{"formula": "hydroxylated α-cristobalite SiO2(101) (single silanols, 4.9 OH/nm²)", "case": "band of the O-C stretch of CH2 bonded to C and O (mixed with the bend of OH bonded to Si; the higher in wavenumber of 2 such; one mode per cell) at the reacting site after the step O-HfCl3* + glycol → O-HfCl2(OCH2CH2OH)* + HCl (earlier: HfCl4 binds at O-H and loses Cl as HCl), lateral cell size 1.6 nm²", "xc": "PBEsol", "remark": "such values missed their lab check in r2SCAN+rVV10; another conformer than in r2SCAN+rVV10; the product may have lower forms", "wave number (harmonic) [1/cm]": 1099}